chlorinated m-HfO₂(1̄11) with 9.2 Cl/nm², ligand transfer Cl* + CH3COOH → CH3COO* + HCl, which hands CH3COO to a top Hf atom (originally bonded to 4 O and 3 Cl), surface unit cell of 1.31 nm²
functional: r2SCAN+rVV10
remark: includes the strain of a crowded layer
TS Bader partial charge on the reacting Cl atom: -0.67 e
TS Bader partial charge on the reacting H atom: 0.57 e

gas-phase reaction Mo(NtBu)2(NEt2)2 → Mo(NtBu)2(NEt2) + NEt2
functional: ωB97M(2)//PBE0-D3(BJ)
remark: not checked against measurements
BDE_298: 322.9 kJ mol⁻¹